Calculated properties

We ran HSE06+D3 on zinc-blende ZnS and found that its calculated band gap is 3.46 eV. In the lab, ZnS (F-43m) shows a band gap of 3.6 eV (β, 0 K).

When monoclinic cesium zinc indium selenide Cs₇Zn₁₂InSe₁₆ (space group Cm) is calculated with r2SCAN+rVV10, the calculated band gap is 2.76 eV.